Computed values

When the $\mathrm{Mg_{W}}$ defect in 2H-tungsten disulfide in P6$_{3}$/mmc is calculated with HSE (remark: further charges may be stable), the ZPL energy for hole capture by the -2 charge state is 1.01 eV, the E$_{rel}$ (h⁺ capture at q = -2) is 0.04 eV, the vertical emission energy for radiative hole capture by the -2 state is 0.97 eV and the emission bandwidth at 300 K for hole capture by a center of charge -2 is 0.11 eV.

We ran r²SCAN on a statistically disordered mixed crystal of Ti$_{x}$Ce$_{1-x}$O$_{2}$ (x = 0.975) in Pbca and found that its heat of formation is -3.32 eV per atom.